First-principles data

We ran DFT-PBE on monoclinic Ga5N2PSbAs (space group Cm) (remark: doubtful) and found that its density of electronic states g(E) within roughly 0.4 eV on either side of the Fermi level is 0.090 states/eV per atom.

We ran DFT-r2SCAN on a neutral Al-on-Rh antisite in Rh3Al (space group P63/mmc) (24-atom cell) and found that its density of electronic states g(E) within roughly 0.4 eV on either side of the Fermi level is 0.835 states/eV per atom.

When orthorhombic CoMnP (space group Pnma) is calculated with DFT-r2SCAN, the density of electronic states g(E) within roughly 0.4 eV on either side of the Fermi level is 0.333 states/eV per atom, the spin polarisation in the vicinity of the Fermi level is -24.69 % and the maximum spin magnetic moment on a single atom is 3.138 Bohr magnetons.

When orthorhombic Ni2CoSi6 (space group Immm) is calculated with WC, the density of electronic states g(E) within roughly 0.4 eV on either side of the Fermi level is 0.190 states/eV per atom.